DFT results

Y2Cu2O5 in Pnma / r2SCAN+U / net magnetic moment per magnetic atom with unconstrained spin directions 0.00 μB